First-principles data

Compound, Symmetry, System, Functional, Result
monoclinic Ag3SF2, C2/m, "sulfur-site selenium, substituted fraction x = 1/5", HSE12, density of states within about 0.4 eV of the Fermi energy 0.137 states/eV per atom
orthorhombic intermetallic Ni3Fe2Cu3, Cmmm, -, PBEsol+SOC, density of states within about 0.4 eV of the Fermi energy 1.003 states/eV per atom; largest local spin magnetic moment μ_spin 2.773 μ_B; largest orbital moment magnitude on any atom 0.079 μ_B